Crystal; System; Theory; Remark; Thermochemical threshold Eth(0 K) [eV]
gas-phase dissociative ionization e⁻ + Ir(iPr-amd) → Ir⁺ + iPr-amd + 2 e⁻; iPr-amd: N,N'-diisopropylacetamidinato; ωB97M-V//ωB97X-D3(BJ); "not checked against measurements; a ground state's spin is unsure"; 11.96
appearance of H⁺ from gaseous AlHF under electron impact (co-products: AlF + 2 e⁻); -; r2SCAN-D4//ωB97X-D3(BJ); not checked against measurements; 15.24
gas-phase dissociative ionization e⁻ + SnMe3(SiMe3) → SnMe2(SiMe3) + CH3⁺ + 2 e⁻; -; B2GP-PLYP-D3(BJ)//ωB97X-D3(BJ); not checked against measurements; 12.59
neutral loss of O2CH on electron ionization of gaseous Al(O2CH)3 (products: Al(O2CH)2⁺ + O2CH + 2 e⁻); -; PBE0-D3(BJ)//ωB97X-D3(BJ); not checked against measurements; 11.90
gas-phase dissociative ionization e⁻ + ZnCl(OiPr) → Zn(OiPr)⁺ + Cl + 2 e⁻; -; ωB97M-V//ωB97X-D3(BJ); not checked against measurements; 12.57
gas-phase ion-pair formation e⁻ + LaH(OMe)2 → La(OMe)2⁺ + H⁻ + e⁻; -; B2GP-PLYP-D3(BJ)//ωB97X-D3(BJ); not checked against measurements; 6.94
gas-phase dissociative electron attachment e⁻ + Ga(EtCp) → Ga⁻ + EtCp; -; r2SCAN-D4//ωB97X-D3(BJ); "not checked against measurements; an atom's spin-orbit lowering may be too small"; 3.06
the gas-phase ion-pair formation e⁻ + SnH3(OMe) → SnH2(OMe)⁺ + H⁻ + e⁻; -; r2SCAN-D4//ωB97X-D3(BJ); not checked against measurements; 9.71
dissociative electron capture by gaseous Si(CF3)Cl3 to form the SiCl3⁻ anion and neutral CF3; -; ωB97M-V//ωB97X-D3(BJ); not checked against measurements; 0.69
gas-phase negative ion formation via e⁻ + SiHClI2 → SiHI2⁻ + Cl; -; PBE0-D3(BJ)//ωB97X-D3(BJ); not checked against measurements; 1.69
gas-phase dissociative electron attachment e⁻ + SiMe2(NEt2) → SiMe2 + NEt2⁻; -; CCSD(T)//ωB97X-D3(BJ); not checked against measurements; 2.16
gas-phase dissociative attachment (e + ClNO2 → O + ClNO⁻, anion made up of weakly associated fragments); -; ωB97M-V//ωB97X-D3(BJ); not checked against measurements; 0.79
the gas-phase dissociative electron attachment e⁻ + NiMe2 → NiMe + CH3⁻; -; CCSD(T)//ωB97X-D3(BJ); "not checked against measurements; a ground state's spin is unsure"; 1.77
the gas-phase dissociative electron attachment e⁻ + SiH3(NHtBu) → SiH2(NHtBu) + H⁻; -; B2GP-PLYP-D3(BJ)//ωB97X-D3(BJ); not checked against measurements; 3.23
the gas-phase dissociative electron attachment e⁻ + Hacac → CH3C(O)CHC(CH2)OH + H⁻; parent molecule: acetylacetone (enol); ωB97M-V//ωB97X-D3(BJ); not checked against measurements; 3.13
the gas-phase dissociative ionization e⁻ + Zn(vinyl)2 → Zn(vinyl) + C2H3⁺ + 2 e⁻; -; PBE0-D3(BJ)//ωB97X-D3(BJ); not checked against measurements; 12.08
the gas-phase dissociative ionization e⁻ + YCp3 → YCp2 + Cp⁺ + 2 e⁻; -; B2GP-PLYP-D3(BJ)//ωB97X-D3(BJ); not checked against measurements; 12.43
gas-phase ion-pair dissociation e⁻ + MoCl3I → MoCl3⁺ + I⁻ + e⁻; -; PBE0-D3(BJ)//ωB97X-D3(BJ); not checked against measurements; 8.20
gas-phase dissociative ionization e⁻ + SnCl4(NHMe2) → SnCl3(NHMe2)⁺ + Cl + 2 e⁻; -; r2SCAN-D4//ωB97X-D3(BJ); not checked against measurements; 10.12
gas-phase ion-pair dissociation e⁻ + WF2(NH2) → WF(NH2)⁺ + F⁻ + e⁻; -; B2GP-PLYP-D3(BJ)//ωB97X-D3(BJ); "not checked against measurements; a ground state's spin is unsure"; 9.88
gas-phase dissociative ionization e⁻ + MnMe(CO) → Mn(CO)⁺ + CH3 + 2 e⁻; -; PBE0-D3(BJ)//ωB97X-D3(BJ); "not checked against measurements; a structure keeps a stray imaginary mode"; 9.05
gas-phase dissociative ionization e⁻ + (SiMe2OMe)2O → (CH3)2SiOSi(CH3)2OCH3 + OCH3⁺ (rearranged) + 2 e⁻; parent molecule: 1,3-dimethoxytetramethyldisiloxane; r2SCAN-D4//ωB97X-D3(BJ); not checked against measurements; 12.32
GeF2Cl⁺ + F + 2e⁻ channel in electron ionization of gaseous GeF3Cl; -; PBE0-D3(BJ)//ωB97X-D3(BJ); not checked against measurements; 14.49
polar dissociation of an isolated MoH(CO)4 molecule to MoH(CO)3⁻ and CO⁺ by electron impact; -; r2SCAN-D4//ωB97X-D3(BJ); not checked against measurements; 12.51